{"compound": "reconstructed bare m-HfO2 (001) doped with S on O sites (0.9 nm⁻²)", "system": "recoil ejection of S from the surface, kick along the outward normal to the S atom, which has 3 S-Hf bonds to the surface and is outermost, 1.06 nm² cell at 0 K, one trajectory after a recoil of 8.566 eV", "method": "r2SCAN molecular dynamics", "sphere-integrated magnetic moment on the S after 7.62 fs [Bohr magnetons]": 0.00, "sphere-integrated magnetic moment on the S after 15.91 fs [Bohr magnetons]": 0.00, "sphere-integrated magnetic moment on the S after 23.9 fs [Bohr magnetons]": 0.00, "sphere-integrated magnetic moment on the S after 35.81 fs [Bohr magnetons]": 0.34, "sphere-integrated magnetic moment on the S after 51.76 fs [Bohr magnetons]": 0.80, "sphere-integrated magnetic moment on the S after 69.76 fs [Bohr magnetons]": 0.88}